With transition-state theory on optB88-vdW//r²SCAN+rVV10 (no better than guessing on published processes), we obtain for the initial uptake of tetrakis(dimethylamido)hafnium after the inhibitor aniline (100 Pa; a layer with a one-molecule gap in each cell wherever it stays) on bare W(110) vs. methylated a-SiO2 as a SiOCH model (2.8 nm⁻² Si-CH3, 1.4 nm⁻² OH) (precursor at 10 Pa) (remark: r2SCAN+rVV10 missed its lab check on sticking probabilities; first steps on ideal surfaces, not a film's selectivity; one patch of a glass that a learned potential made; the slab may have a lower form; this approach missed its lab check on selectivity; uptake on SiOCH is rough; uptake on W(110) may be too high) a log10(R_W(110)/R_SiOCH) for uptake at 150 °C of 0.0, a log10(R_W(110)/R_SiOCH) for uptake at 250 °C of 0.0 and a log10(R_W(110)/R_SiOCH) for uptake at 350 °C of 0.0.